{"compound": "TlCdCl3", "space_group": "No. 62", "method": "r²SCAN+rVV10", "highest lattice vibrational frequency [cm^-1]": 245, "DOS-weighted average phonon frequency ω_av [cm^-1]": 120, "Debye characteristic temperature from the first moment of the phonon spectrum [K]": 231, "largest frequency gap in the phonon band structure [cm^-1]": 0, "zero-point energy (ZPE) [meV per atom]": 22.4, "specific heat c_v at 298 K [kJ/(kg K)]": 0.284}
{"compound": "Sr3Si2B6O16", "space_group": "No. 2", "method": "r2SCAN meta-GGA", "highest lattice vibrational frequency [cm^-1]": 1456, "ω_LO,max at Γ [cm^-1]": 1446, "DOS-weighted average phonon frequency ω_av [cm^-1]": 578, "Debye characteristic temperature from the first moment of the phonon spectrum [K]": 1109, "largest frequency gap in the phonon band structure [cm^-1]": 76, "zero-point energy (ZPE) [meV per atom]": 107.5}
{"compound": "In4Se5S", "space_group": "No. 12", "method": "r²SCAN+rVV10", "remark": "has imaginary modes; may be too low, without LO-TO splitting", "highest lattice vibrational frequency [cm^-1]": 233}
{"compound": "Sr3CaSe4", "space_group": "Cmmm", "method": "r²SCAN+rVV10", "highest lattice vibrational frequency [cm^-1]": 230, "ω_LO,max at Γ [cm^-1]": 230, "DOS-weighted average phonon frequency ω_av [cm^-1]": 128, "Debye characteristic temperature from the first moment of the phonon spectrum [K]": 245, "largest frequency gap in the phonon band structure [cm^-1]": 0, "zero-point energy (ZPE) [meV per atom]": 23.7}